Simulation summary

Q: What does r2SCAN+rVV10//rev-vdW-DF2 give for I adsorbed on the Si-terminated (112) surface of tetragonal WSi<sub>2</sub> with 14.5 preadsorbed O atoms per nm² (1.24 nm² cell) (remark: the same calculation in rev-vdW-DF2 missed its lab check on clean surfaces; the surface itself rearranges; the layer rearranges into a lower form than its reference; may include a further rebuilding of the surface)?
A: The E<sub>ads</sub> (negative if bound) is -1.83 eV and the change in adsorbate binding energy from the clean surface (positive = weakened, negative = strengthened) is 1.01 eV.

Q: What does r2SCAN+rVV10//rev-vdW-DF2 give for SiCl4 adsorbed on Si-terminated NiSi2(111) precovered with 5.2 Cl per nm² (1.15 nm² cell) (remark: the same calculation in rev-vdW-DF2 missed its lab check on clean surfaces)?
A: The E<sub>ads</sub> (negative if bound) is -0.51 eV and the change in adsorbate binding energy from the clean surface (positive = weakened, negative = strengthened) is -0.09 eV.

Q: What does r2SCAN+rVV10 give for HfCp2Cl2 adsorbed on hydroxylated monoclinic ZrO2(-111), with 4.5 bridging OH per nm² (coverage 0.75 per nm², intact) (remark: not checked against measurements; partly dissociated, with a bond stretched by over 18%; at best metastable, as a reacted form is lower in r2SCAN+rVV10; a bond of the surface opens)?
A: The adsorption energy E<sub>ads</sub> (negative = exothermic) is -1.74 eV.

Q: What does r2SCAN+rVV10//rev-vdW-DF2 give for N<sub>2</sub>O adsorbed on Ru(0001) precovered with 0.6 cymene per nm² (1.59 nm² cell, cymene: p-cymene) (remark: the same calculation in rev-vdW-DF2 missed its lab check on clean surfaces)?
A: The E<sub>ads</sub> (negative if bound) is -1.53 eV.

Task: estimate the RPBE-D3//r2SCAN+rVV10 result for W(NtBu)2(NMe2)2 adsorbed on Si(100)-(2×1), with one F on each dimer atom (coverage 0.42 per nm², intact) (remark: not checked against measurements; at best metastable, as a reacted form is lower in r2SCAN+rVV10).
Answer: adsorption energy E<sub>ads</sub> (negative = exothermic) -0.65 eV

Q: What does RPBE//rev-vdW-DF2 give for Al(CH3)3 adsorbed on Al-terminated RuAl(100) precovered with 2.5 (EtCp) per nm² (1.61 nm² cell) (remark: the same calculation in rev-vdW-DF2 missed its lab check on clean surfaces)?
A: The E<sub>ads</sub> (negative if bound) is 0.31 eV.

Q: What does rev-vdW-DF2//r2SCAN+rVV10 give for MeOH adsorbed on AlN(0001), with three F for every four top Al atoms (coverage 1.00 per nm², intact) (remark: not checked against measurements; the slab has an unscreened polarization field; a bond of the surface opens)?
A: The adsorption energy E<sub>ads</sub> (negative = exothermic) is -2.22 eV.

Q: What does RPBE-D3//r2SCAN+rVV10 give for AlEt3 adsorbed on Si0.5Ge0.5(100)-(2×1), with one Cl on each dimer atom (coverage 0.82 per nm², intact) (remark: not checked against measurements; one random arrangement of the alloy; counts from the monomer, though the vapour can be largely dimers; at best metastable, as a reacted form is lower in r2SCAN+rVV10)?
A: The adsorption energy E<sub>ads</sub> (negative = exothermic) is -0.50 eV.

Q: What does optB88-vdW//rev-vdW-DF2 give for Al(CH<sub>3</sub>)<sub>2</sub>Cl on the Al-precovered (14.3 atoms nm⁻²), Al/Co-terminated CoAl(110) surface (0.91 nm² cell) (remark: the same calculation in rev-vdW-DF2 missed its lab check on clean surfaces; it may split as it lands)?
A: The E<sub>ads</sub> (negative if bound) is -1.68 eV.

Q: What does rev-vdW-DF2 give for adsorbed Si<sub>2</sub>H<sub>6</sub> on the Si-terminated tetragonal-phase MoSi<sub>2</sub>(112) slab with a preadsorbed (CH<sub>3</sub>)<sub>3</sub>CN coverage of 2.4 nm⁻² (1.65 nm² cell) (remark: this method missed its lab check on clean surfaces)?
A: The E<sub>ads</sub> (negative if bound) is -0.34 eV.

Q: What does RPBE-D3//r2SCAN+rVV10 give for InMe3 adsorbed on GaAs(100)-(2×2), ending in As-S pairs (coverage 0.78 per nm², intact) (remark: not checked against measurements; at best metastable, as a reacted form is lower in r2SCAN+rVV10)?
A: The adsorption energy E<sub>ads</sub> (negative = exothermic) is -0.78 eV.

Task: estimate the r2SCAN+rVV10//rev-vdW-DF2 result for CH<sub>3</sub>OH on the methylcyclopentadienyl-modified Ir(111) slab (initial MeCp surface density 1.9 per nm²) (1.61 nm² cell) (remark: the same calculation in rev-vdW-DF2 missed its lab check on clean surfaces).
Answer: E<sub>ads</sub> (negative if bound) -0.61 eV

Task: estimate the r2SCAN+rVV10//rev-vdW-DF2 result for ZrCpCl3 adsorbed on Si-terminated ZrSi2(021) (axes c < a < b) (remark: the same calculation in rev-vdW-DF2 missed its lab check).
Answer: E<sub>ads</sub> (negative if bound) -1.54 eV and formation energy (reference phases: Zr(s), CH<sub>4</sub>(g), HCl(g), H<sub>2</sub>(g)) -0.79 eV

Q: What does RPBE//rev-vdW-DF2 give for Si2H6 adsorbed on Ru/Si-terminated CsCl-type RuSi(110) precovered with 6.2 CO per nm² (0.97 nm² cell) (remark: the same calculation in rev-vdW-DF2 missed its lab check on clean surfaces; an adsorbate has partly split; an adsorbed state may be short-lived; it may split as it lands)?
A: The E<sub>ads</sub> (negative if bound) is 0.90 eV and the change in adsorbate binding energy from the clean surface (positive = weakened, negative = strengthened) is 2.67 eV.

Q: What does ωB97M-V//r2SCAN+rVV10 give for F<sub>2</sub> adsorbed on fluorinated rutile TiO<sub>2</sub>(110) with 5.2 terminal and 5.2 bridging F per nm² (coverage 0.87 per nm², intact) (remark: not checked against measurements; depends on the slab's thickness; the surface is metastable, as it has a lower form; at best metastable, as a reacted form is lower in r2SCAN+rVV10)?
A: The adsorption energy E<sub>ads</sub> (negative = exothermic) is -0.12 eV.

Task: estimate the r2SCAN+rVV10//rev-vdW-DF2 result for Rh(EtCp)(chd) adsorbed on Rh(111) precovered with 7.6 CO per nm² (1.57 nm² cell, chd: 1,3-cyclohexadiene) (remark: the same calculation in rev-vdW-DF2 missed its lab check on clean surfaces; the slab's lower magnetic state isn't used).
Answer: E<sub>ads</sub> (negative if bound) -2.68 eV and change in adsorbate binding energy from the clean surface (positive = weakened, negative = strengthened) -0.76 eV

Q: What does r2SCAN+rVV10//rev-vdW-DF2 give for adsorbed SiCl<sub>4</sub> on the Si-terminated (111) surface of C54-phase TiSi<sub>2</sub> at a CH<sub>3</sub>CH(CH<sub>3</sub>)O precoverage of 3.7 nm⁻² (1.36 nm² cell) (remark: the same calculation in rev-vdW-DF2 missed its lab check on clean surfaces; the surface itself rearranges)?
A: The E<sub>ads</sub> (negative if bound) is -0.48 eV and the change in adsorbate binding energy from the clean surface (positive = weakened, negative = strengthened) is -0.09 eV.

Task: estimate the r2SCAN+rVV10//rev-vdW-DF2 result for Mo(N(CH<sub>3</sub>)<sub>2</sub>)4 adsorbed on a (110)-oriented, silicon-terminated Mo<sub>5</sub>Si<sub>3</sub> substrate (remark: the same calculation in rev-vdW-DF2 missed its lab check; some starts fell apart, so it may be short-lived).
Answer: E<sub>ads</sub> (negative if bound) -2.72 eV and formation energy (reference phases: Mo(s), CH<sub>4</sub>(g), NH<sub>3</sub>(g), H<sub>2</sub>(g)) 7.51 eV

Q: What does ωB97M-V//r2SCAN+rVV10 give for acetylacetone (enol) adsorbed on zinc-blende ZnS(110), with one H2S for each top Zn, a third of them split into SH and H (coverage 0.82 per nm², intact) (remark: not checked against measurements)?
A: The adsorption energy E<sub>ads</sub> (negative = exothermic) is -0.65 eV.

Task: estimate the ωB97M-V//r2SCAN+rVV10 result for iPrOH adsorbed on hydroxylated β-Ga2O3(010), with 5.8 terminal OH and 5.8 bridging OH per nm² (coverage 0.73 per nm², intact) (remark: not checked against measurements).
Answer: adsorption energy E<sub>ads</sub> (negative = exothermic) -1.16 eV

Q: What does rev-vdW-DF2 give for AlH<sub>3</sub>(N(CH<sub>3</sub>)<sub>3</sub>) adsorbed on Al/Ni-terminated NiAl(110) precovered with 3.2 PF<sub>3</sub> per nm² (0.94 nm² cell) (remark: this method missed its lab check on clean surfaces)?
A: The E<sub>ads</sub> (negative if bound) is -2.07 eV and the change in adsorbate binding energy from the clean surface (positive = weakened, negative = strengthened) is -0.13 eV.

Q: What does RPBE//rev-vdW-DF2 give for MoBr4 adsorbed on Si-terminated Mo3Si(110) precovered with 8.9 Si per nm² (1.35 nm² cell) (remark: the same calculation in rev-vdW-DF2 missed its lab check on clean surfaces; an adsorbed state may be short-lived)?
A: The E<sub>ads</sub> (negative if bound) is -0.79 eV.

Q: What does rev-vdW-DF2 give for atomic I adsorbed on Ni/Si-terminated NiSi(111) precovered with 1.9 (EtCp) per nm² (1.54 nm² cell) (remark: this method missed its lab check on clean surfaces)?
A: The E<sub>ads</sub> (negative if bound) is -2.89 eV.

Task: estimate the r2SCAN+rVV10 result for SiH3(NMe2) adsorbed on graphite(0001) (coverage 0.77 per nm², intact) (remark: not checked against measurements).
Answer: adsorption energy E<sub>ads</sub> (negative = exothermic) -0.51 eV